{"compound": "S4SnTi", "space_group": "No. 12", "system": "sheet, 1 layer", "method": "rev-vdW-DF2", "remark": "doubtful", "work function [eV]": 6.48}